At the harmonic transition-state theory on optB88-vdW//rev-vdW-DF2 level, the loss of one H atom from adsorbed CH₃OH to the Ru(0001) surface, leaving CH₂OH* and H*, at a CH₂CHCH₂ precoverage of 2.9 per nm² (A = 1.02 nm²) (remark: the same calculation in rev-vdW-DF2 missed its lab check on clean surfaces' barriers; any barrier to entering the layer is left out) shows a log10 of the reaction probability per collision from the gas (300 °C, if the layer doesn't block it) of -6.0.

According to r2SCAN+rVV10, the etch step (*Ge)(*Si)SiCl2 + HCl(g) → (*Ge)SiCl3 + *SiH (HCl breaking the Si-Si back bond; once the site has reacted with 1 HCl) on Si0.5Ge0.5(100)-(2×1), with one Cl on each dimer atom (1.22 nm² cell) (remark: includes the strain of a crowded layer; one random arrangement of the alloy; other bonds change too) has a zero-point correction to the activation barrier (from the adsorbed state) of -0.07 eV, a zero-point correction to the transition-state energy (relative to the separated reactants) of -0.05 eV and a zero-point correction to the reaction energy (from the separated reactants to the product) of 0.07 eV.

At the LAK on r2SCAN geometries level, an O atom (bonded to 1 Ga and 3 Zn at 1.88 to 2.10 Å) (the lower in coupling of 2 such) in amorphous In-Ga-Zn oxide (In:Ga:Zn = 1:3:6) (defect-free, quenched sample 8) (remark: such values missed their lab check; a learned potential made the glass) shows a quadrupole coupling C_Q of ¹⁷O of -1.74 MHz.

At the RPBE level, sulfur on Al sites in the Al₃Sc(111) / N-terminated TiN(111) coincidence interface (1 solute per 0.87 nm², 1:4 surface unit cell match, twist angle 0°, TiN strain -3.4% and -3.4%) (remark: the same calculation in r2SCAN missed its lab check; an idealized interface, with no sites tried inside the TiN; the conductor would break within itself first) shows a Rice-Wang change in the work of separation per solute atom (negative if embrittling) (solute on the TiN fracture surface) of 1.03 eV.

According to ωB97M-V//ωB97X-D3(BJ), gaseous Cu(CH3N(CH3)NH)(acac) (acac: acetylacetonate) has a ground-state spin multiplicity of 2.

According to r2SCAN with a full core hole, an O atom (neighbours Ga at 1.88 Å (which has 4 O), Zn at 1.91 Å (4 O), Zn at 2.04 Å (5 O), Zn at 2.12 Å (5 O)) in amorphous Ga-Zn oxide (Ga:Zn = 1:5) (defect-free, quenched sample 3, 1 eV broadening, energy scale calibrated to ZnO's measured peak) (remark: not checked against measurements; a learned potential made the glass) has a peak cross-section of the O K-edge absorption (the only peak) of 1.15 Mb.

At the optB88-vdW//rev-vdW-DF2 level, the step in which adsorbed CH₃C(CH)O and adsorbed O react to give adsorbed CH₃C(C)O and adsorbed OH on Pt(111) (remark: the same calculation in rev-vdW-DF2 missed its lab check; a lower path, on which other bonds change too, may exist) shows an activation barrier from the separately adsorbed reactants of 1.45 eV.

According to HSE06, Al,H-codoped monoclinic Hf₀.₅Zr₀.₅O₂ (P21/c) with Al on 6.25% of cation sites and H on 3.12% of anion sites (0 GPa, Hf₁₅Zr₁₅Al₂O₆₂H₂ quasirandom supercell, single configuration) has a mean static permittivity (at fixed strain) of 17.7, a lowest principal static permittivity (at fixed strain) of 15.1, a middle principal static permittivity (at fixed strain) of 18.1 and a highest principal static permittivity (at fixed strain) of 20.0.

At the PBEsol ΔSCF on r2SCAN+rVV10 geometries level, an F atom (bonded to Ga of the surface) of reacted F2 (split into F (on As) and F (on Ga)) on clean GaAs(110) (at a coverage of 0.74/nm²) (remark: not checked against measurements; other products may be lower) shows a core-level F 1s binding-energy shift (relative to F bonded to F in gaseous F2) of -8.65 eV.

At the PBEsol on r2SCAN+rVV10 geometries level, a ferroelectric o-phase (Pca21) Hf₀.₅Zr₀.₅O₂ (111) layer between two grounded Ru (0001) contacts (6 cation planes thick, ordered alloy, hcp Ru strained to fit the film, abrupt single-domain model, polarization counted from cubic fluorite, with Ge in place of all the outermost cations at its top interface) (remark: not checked against measurements; such voltages were far off in lab checks, mostly with the wrong sign) shows a built-in voltage (top electron barrier minus bottom, at zero displacement field) of 0.40 V.

At the RPBE on r2SCAN geometries level, vacancy-assisted Ga migration in Ni₂Al₃ [P3̄m1] (substituting for Ni, as a complex with a vacant Ni site) (remark: the same calculation in r2SCAN missed its lab check; the whole cell distorts, so it may depend on the cell's size; an upper bound) shows an activation energy of diffusion at a fixed vacancy concentration of 2.37 eV.

At the B3LYP-D4/C-PCM level, the second transition state in the aqueous cleavage of the Si-N bond of Si(NH₂)(OH)₂-NH₂ (a silicon nitride cluster model) by HF with HCl (3 further explicit waters, etchant at 1 mol/L, its parts already together, associative path; at this point: 2 H transfers) shows a Si-N distance (bond to the leaving group) of 1.969 Å and a magnitude of the imaginary frequency of 586 cm-1.

According to r²SCAN, c-SrTiO₃:Ce (Pm-3m) with Ce_Ti on 12.5% of Ti sites, 2.1×10²¹ cm⁻³ (without spin-orbit coupling, periodic arrangement of neutral dopant atoms, undoped bulk r2SCAN cell dimensions) (remark: not checked against measurements; forms that distort the whole host were lower) has a shift of the valence band edge on doping (aligned at the host's cores) of -0.096 eV, a spectral weight kept by the valence band edge of 98 %, a share of the valence band edge on Ce of 0.0 %, a shift of the conduction band edge on doping (aligned at the host's cores) of 0.068 eV, a spectral weight kept by the conduction band edge of 64 % and a share of the conduction band edge on Ce of 0.2 %.

At the r2SCAN ΔSCF level, the Hf-vacancy pair (Hf_Al–V_Al) in α-Al₂O₃ [R3̄c] (charge -2, atom: O with 3 Al at 1.75 to 1.84 Å, 2.1 Å from the defect) (remark: such values missed their lab check) shows a core-level O 1s binding-energy shift (relative to the perfect crystal) of -1.69 eV, an initial-state part of the O 1s shift (relative to the perfect crystal) of -1.89 eV and a final-state (screening) part of the O 1s shift (relative to the perfect crystal) of 0.20 eV.

According to r²SCAN, an O atom (bonded to 4 In; 3.59 Å from the defect) at an O vacancy (charge +2; the missing O was bonded to 3 In and 1 Ga; nearest metals Ga at 2.0 Å, In at 2.3 Å, In at 2.7 Å, In at 2.8 Å and In at 3.1 Å) in amorphous In-Ga-O with In:Ga = 3:1 (remark: such values missed their lab check; a learned potential made the glass) has a quadrupole coupling C_Q of ¹⁷O of 2.18 MHz and a field-gradient asymmetry η of 0.88.

At the HSE06 ΔSCF on r2SCAN+rVV10 geometries level, a surface Zn atom (bonded to 4 O; 1.2 Å below the adsorbate-free surface's top heavy atom) beside intact adsorbed pyridine on hydroxyl-covered wurtzite-type ZnO(0001) bearing 5.6 bridge-bonded OH groups per square nanometer (at a coverage of 0.92/nm²) (remark: the slab has an unscreened polarization field; the slab's own field lowers the top's lines by roughly 0.2 eV against the substrate's; a bond of the surface opens) shows a core-level Zn 2p3/2 binding-energy shift (relative to the substrate's own line) of 0.47 eV.

At the ωB97M-V/C-PCM//B3LYP-D4 level, the aqueous cleavage of the Si-Si bond of SiH-Si at a corner of a ten-atom cage cut from silicon and capped with H, as on a (111) face (a cluster model of silicon) by HF with H3O⁺ (3 further explicit waters, etchant at 1 mol/L, its parts already together, direct path with no adduct) (remark: this method missed its lab check; the change with temperature is unreliable) shows a log10 of the Eyring rate per bond in s⁻¹ (80 °C, 1 mol/L of preassociated etchant) of -14.6.

At the r2SCAN+rVV10 level, Ir replacing Mg (Ir_Mg) in Mg₃CdTe₄ [P4̄3m] (chemically ordered alloy) (remark: this charge state isn't settled) shows a Bader charge of the Ir atom (defect charge +1) of -0.13 e.

According to ωB97X-D3(BJ), the reactant complex of the gas-phase protolysis Cu(iPr-amd) + (CH3)3CNH2 → Cu((CH3)3CNH) + HiPr-amd (singlet; HiPr-amd: N,N'-diisopropylacetamidine, iPr-amd: N,N'-diisopropylacetamidinate) has an entropy at 298 K and 1 bar relative to the separated reactants of -190.5 J/(mol K) and a total Hirshfeld charge on the first reactant's atoms of -0.18 e.

At the HSE06 level, the In-H pair (In_Hf–Hᵢ) in monoclinic HfO₂ [P2₁/c] (charge -1, spin 1/2, about C1 symmetry, nucleus: Hf with 7 O at 2.10 to 2.24 Å and 1 H at 2.38 Å, with the most spin) (remark: this charge is never the stable one) shows a net spin on the atom (in its Voronoi cell) of 0.301 electrons, a net s spin on the atom (in its PAW sphere) of 0.002 electrons, a net p spin on the atom (in its PAW sphere) of 0.003 electrons and a net d spin on the atom (in its PAW sphere) of 0.265 electrons.

According to r2SCAN with half a core hole, an O atom (neighbours In at 2.08 Å (which has 5 O), In at 2.12 Å (5 O), In at 2.12 Å (6 O); 2.32 Å from the defect) at an O vacancy (charge +2; the missing O was bonded to 3 In and 1 Ga; nearest metals In at 2.4 Å, In at 2.5 Å, In at 2.5 Å, Ga at 2.5 Å and Ga at 3.2 Å) in amorphous In-Ga-Zn oxide (In:Ga:Zn = 1:4:1) (1 eV broadening, energy scale calibrated to ZnO's measured peak) (remark: such values missed their lab check; a learned potential made the glass; includes a lasting rearrangement of the glass) has an onset of the O K-edge absorption (where the cross-section reaches 0.25 Mb) of 531.55 eV, a centroid of the O K-edge absorption (over 528 to 548 eV) of 538.14 eV, a peak energy of the O K-edge absorption (1st of 2 peaks) of 533.1 eV and a peak energy of the O K-edge absorption (2nd of 2 peaks) of 539.0 eV.

At the HISS level, interstitial H near Si₃N₄-covered polar faces of GaN (z = 2.5 Å into the GaN from interface 2, GaN N face (0001̄) against Si₃N₄, coordination 1 N (q = +1) and 2 Ga (q = -1)) (remark: one site in one model; shallow levels aren't counted) shows a stable charge with the Fermi level at the VBM of GaN of 1 e and a stable charge with the Fermi level at the CBM of GaN of -1 e.

According to r2SCAN ΔSCF on HSE06+D3(BJ) geometries, an O atom (bonded to 3 Hf at 2.02 to 2.21 Å; 2.2 Å from the defect's centre; 4.1 Å into the amorphous HfO2 from the interface) at an O vacancy (charge +2; 3.1 Å into the amorphous HfO2 from the interface) in a stack of HfO₂ (amorphous) on MoS₂ (monolayer) (remark: atoms' shifts narrowly missed their lab check; one small model of the interface) has a core-level O 1s binding-energy shift (relative to the mean line inside the amorphous HfO2 without the defect) of 0.81 eV.

At the r²SCAN level, Si on Ga's site next to Zn on Ga's site in CuAu-I ordered InGaAs2 [P-4m2] (In and Ga in alternate (001) planes (the real alloy is mostly random), charge 0, Cs symmetry, local vibrational mode: the highest of 3) shows an isotope shift of the harmonic wavenumber (³⁰Si in place of ²⁸Si at the defect's Si) of -10.3 cm-1.

According to ωB97M-V//r2SCAN+rVV10, the reaction Hf(CH3)3* + F* → Hf vacancy + HfF(CH3)3(g) at a top Hf atom (originally bonded to 6 F) on HfF₄ surface with (1̄11) orientation (cell area 1.78 nm²) (remark: not checked against measurements) has a desorption energy of the etch product of 2.15 eV.

According to r2SCAN+rVV10//rev-vdW-DF2, CH3 adsorbed on Al-terminated θ-CuAl2(001) precovered with 1.1 iPr-amd per nm² (1.83 nm² cell, iPr-amd: N,N'-diisopropylacetamidinate) (remark: the same calculation in rev-vdW-DF2 missed its lab check on clean surfaces; the clean surface's cell may differ in width) has a change in adsorption energy from the clean surface (positive if weaker) of -0.04 eV.

According to PBE0-D3(BJ), the gas-phase reaction GaH2(CF3) → GaH + CHF3 (remark: not checked against measurements) has an activation entropy at 298 K and 1 bar (one step) of 14 J/(mol K).

At the HISS level, O vacancy in the vicinity of the a-Al₂O₃/a-HfO₂ interface (in the amorphous Al₂O₃, 5.0 Å away from interface 1) (remark: one site in one model; includes a wider rearrangement of the stack; a lower state of another sort isn't counted; an unsure charge correction; a lower structure may be missing; the same calculation in HSE06 missed its lab check) shows a transition level above valence band of amorphous HfO2 (+2/0) of 4.26 eV.

At the r²SCAN level, an Al atom (bonded to 4 O at 1.83 to 1.92 Å and 1 W at 3.22 Å; 2.0 Å from the defect's centre; 2.8 Å into the amorphous Al2O3 from the electrode's outer plane) at an O vacancy (1.4 Å outside the electrode's outer plane) in a stack of a-Al₂O₃ between two W(110) contacts (6.2 extra O/nm²) (remark: one small model of the interface; the stack has a lower, rebuilt form) shows a Bader charge of Al (ground state) of 2.45 e and a gain of electrons on the atom with a core hole (in the bands within about 1 eV of the Fermi level) of 0.08.

According to LAK with a full core hole on r2SCAN geometries, an O atom (neighbours Ga at 1.78 Å (which has 4 O), Zn at 1.89 Å (4 O), Zn at 1.96 Å (6 O); 3.32 Å from the defect) at an O vacancy (charge +2; the missing O was bonded to 1 Ga and 2 Zn; nearest metals Ga at 2.0 Å, Ga at 3.0 Å, Zn at 3.0 Å, Zn at 3.0 Å and Ga at 3.1 Å) in InGaZnO₄ quenched into the amorphous state at 270 K ps⁻¹ (remark: such values missed their lab check; a learned potential made the glass; includes a lasting rearrangement of the glass) has a shift of the onset of the O K-edge absorption (relative to the same atom without the defect) of -0.10 eV and a shift of the centroid of the O K-edge absorption (relative to the same atom without the defect) of 0.15 eV.

At the optB86b-vdW level, a parallel bilayer of BN sliding from Ab Bc to Ab Ca stacking (under a vertical pressure of 4 GPa, sites lettered from the bottom, anions in capitals) (remark: not checked against measurements; this method probably binds layers somewhat too strongly) shows a sliding barrier of 9.24 meV per unit cell and a sliding barrier per area of 1.694 meV/Å².

At the rev-vdW-DF2 level, subsurface interstitial N under the Si-terminated tetragonal MoSi2(112) surface (1.2 N atoms/nm², most stable site up to 2.15 Å deep) shows a distance from N to the nearest Mo of 2.22 Å.